Be3Mn4Ge3O12S in P-43n, No. 218
functional: r2SCAN+U
elastic tensor component C11: 153 GPa
elastic tensor component C12: 90.9 GPa
elastic tensor component C44: 48.1 GPa

Y6GeTe2S3 in C2/m, No. 12
functional: r²SCAN
elastic tensor component C44: 65.1 GPa
elastic tensor component C55: 65.9 GPa
elastic tensor component C66: 47.0 GPa
elastic tensor component C15: -18.8 GPa
elastic tensor component C25: 19.6 GPa
elastic tensor component C35: 0.0 GPa